[r2SCAN] In4TeS3 (Pm, #6), Bi_{Te}, substitution level 1/4: cell parameter a = 4.915 Å, cell parameter along the b axis = 4.026 Å, cell parameter along the c axis = 10.97 Å, average bond length at the dopant site (3 nearest neighbors) = 2.938 Å, ΔV_atom/V_atom = -0.613 %
[r2SCAN] Ba2Ag2AsSb (P-6m2): cell parameter a = 4.755 Å, cell parameter along the c axis = 9.150 Å
[r2SCAN] KCd4As3 (R-3m), S substituting for As (8-fold site), 1 in 12: cell parameter a = 4.519 Å, cell parameter along the c axis = 35.92 Å, average bond length at the dopant site (8 nearest neighbors) = 2.959 Å, ΔV_atom/V_atom = 0.161 %
[r2SCAN] Sr2FeReO6 (I4/m) (remark: doubtful): cell parameter a = 5.548 Å, cell parameter along the c axis = 7.931 Å [measured: a = 5.56, c = 7.85 Å (tetragonal double perovskite)]
[r2SCAN] TaNbW4 (P-3m1): cell parameter a = 4.527 Å, cell parameter along the c axis = 5.564 Å, crystal density = 16.97 g/cm³, mean nearest-neighbour distance = 2.768 Å, shortest interatomic distance = 2.762 Å
[r2SCAN] Ir2RuNb (P4/mmm, #123), Co_{Ir}, substitution level 1/16: cell parameter a = 3.868 Å, cell parameter along the c axis = 3.901 Å, average bond length at the dopant site (12 nearest neighbors) = 2.714 Å, ΔV_atom/V_atom = -0.737 %
[r2SCAN] mazorite (Ba3P2O8), Si_{P}, substitution level 1/8: cell parameter a = 5.627 Å, cell parameter along the c axis = 21.06 Å, average bond length at the dopant site (4 nearest neighbors) = 1.629 Å, ΔV_atom/V_atom = 0.509 %
[r2SCAN] Cr4V3 (R3m, #160), Ta_{V} (site 1 of 3), substitution level 1/12: cell parameter a = 4.087 Å, cell parameter along the c axis = 17.73 Å, average bond length at the dopant site (14 nearest neighbors) = 2.713 Å, ΔV_atom/V_atom = 1.601 %